First-principles data

DD-PBE0 on HSE06 geometries gives a boron atom occupying an aluminum lattice site paired with an aluminum monovacancy (B(Al)–V(Al)) in w-aluminum nitride (charge -1, spin 1, about C1 symmetry, nucleus: Al with 4 N at 1.87 to 1.95 Å, 1.95 Å from the atom with the most spin) a spin density integrated over the atom's Voronoi cell of 0.002 electrons. DFT-PBEsol predicts that ruthenium diffusing interstitially in hafnium orthosilicate (HfSiO4) in #141 (path: the lowest for long-range travel along one line, charge +1) (remark: a change of spin could lower the barrier; the supercell may bias an open shell's anisotropy; not checked against measurements) has a ΔP_min, lowest principal value of the transition-state elastic dipole tensor less the orientational average of the ground-state one (P > 0 for expansion) of -2.5 eV, a ΔP_2 (ΔP_1 ≤ ΔP_2 ≤ ΔP_3), principal values of the saddle-point elastic dipole minus the orientation-averaged ground-state dipole, positive = expansive of 2.5 eV and a highest principal value of the activation elastic dipole tensor (saddle point minus orientation-averaged ground state, positive for expansion) of 3.1 eV.